{"formula": "MnO6Sr2Zr", "sg": "P4/mmm", "xc": "DFT-PBE", "remark": "not the ground state", "cell parameter a [angstrom]": 5.607, "lattice constant c [angstrom]": 4.074, "volumetric mass density [g cm⁻³]": 5.412, "average nearest-neighbor distance [angstrom]": 2.117, "average distance d_avg from Sr to the 12 nearest atoms [angstrom]": 2.830}
{"formula": "ordered PbSe0.25S0.75", "sg": "Pm-3m", "xc": "DFT-PBE", "Debye temperature (elastic) [K]": 214.2}
{"formula": "Al2H2OS3", "case": "two-dimensional structure", "xc": "r²SCAN+D3(BJ)-ATM", "remark": "doubtful", "ionisation energy [eV]": 5.10}
{"formula": "MnS", "sg": "I-4m2", "case": "neutral O in an interstitial position, 32-atom supercell", "xc": "DFT (LDA)", "total magnetic moment per cell [μ_B]": 0.000, "maximum atom-resolved spin moment [μ_B]": 4.376}
{"formula": "NbO5Ta", "sg": "P2/m", "case": "Zr-on-Nb substitution, sublattice concentration 1/4", "xc": "PET-OMAD-S (machine-learned potential)", "ΔE_sub [eV]": -0.14}
{"formula": "rhombohedral Sb", "case": "(0001) slab, film thickness 11.0 Å", "xc": "DFT (LDA)", "specific surface energy [J m⁻²]": 0.33}
{"formula": "Ca2SbCl", "sg": "P3m1", "xc": "PBE+D3", "CBM effective mass [m₀]": 0.35}
{"formula": "B2 AlNi", "sg": "Pm-3m", "case": "(110) slab, film thickness 12.1 Å", "xc": "DFT-PBE", "remark": "doubtful: it includes the strain energy of another functional's geometry", "specific surface energy [J m⁻²]": 1.69}